r²SCAN gives MgCN2 (I-42d) a total energy with respect to the P63/mmc structure of 92.94 meV atom⁻¹.